Compound & Symmetry & Case & Theory & Result \\
\hline
cubic PtCu$_{3}$ & #221 & point defect $\mathrm{Fe_{Pt}}$, doped with 25% iron & DFT-PBEsol & DOS within ~0.4 eV of E$_{F}$ 0.543 states/eV per atom; spin polarisation in the vicinity of the Fermi level -41.48 %; net magnetic moment of the simulation cell (spin only) 3.202 Bohr magnetons; maximum spin magnetic moment on a single atom 2.885 Bohr magnetons \\
TaSnPtS$_{6}$ & - & neutral point defect $\mathrm{Vac_{S}}$ (next to 1 Pt and 2 Sn) in a sheet, supercell of 27 atoms & DFT-r2SCAN & DOS within ~0.4 eV of E$_{F}$ 0.248 states/eV per atom \\